Calculated properties

optB88-vdW//rev-vdW-DF2 predicts that Al(CH<sub>3</sub>)<sub>2</sub>* + MoOF<sub>4</sub>* → Al(CH<sub>3</sub>)<sub>2</sub>F* + MoOF<sub>3</sub>* on Mo(110) (remark: the same calculation in rev-vdW-DF2 missed its lab check; only an estimate, as no saddle converged) has an activation barrier from the separately adsorbed reactants of 0.10 eV.
rev-vdW-DF2 predicts that the band of the O-H stretch of weakly hydrogen-bonded OH bonded to two Al (the higher in wavenumber of 2 such; one mode per cell) at the reacting site after the step O-H* + SiMe2(NMe2)2 → O-SiMe2(NMe2)* + HNMe2 on hydroxylated alpha-Al<sub>2</sub>O<sub>3</sub> (0001) carrying 15.3 × 10¹⁴ bridging OH/cm² (1.4 nm² cell) (remark: the product may have lower forms) has a mean length of the stretching bonds of 0.966 Å.